Simulation summary

Crystal, Space group, Case, Functional, Lowest optical phonon at the zone centre (negative if imaginary) [cm⁻¹]
ordered W₁.₅Mo₁.₅Ni, "P4mm, tetragonal", -, HSE06 hybrid DFT, 117.5
LaNi₂Ga, "P6₃/mmc, hexagonal", -, DFT (PBEsol), 49.47
Hf₃TaSn₂, "P-3m1, trigonal", -, PET-OMAD-S (machine-learned potential), 59.11
LaTlInYSe4, P2/m, -, PET-MAD-S 1.6 (machine-learned potential), 30.47
TlCdSbBr₆, "P312, trigonal", -, PET-OMAD-S (machine-learned potential), 17.68
Ru2CoSi, F-43m, -, optPBE-vdW, 169.5
LuGaB₂O₆, "R-3, rhombohedral", -, SevenNet-0 (machine-learned potential), 130.4
MgZnSSe, "R3m, rhombohedral", -1% isotropic strain within the (10-10) plane, DFT (PBEsol), 64.63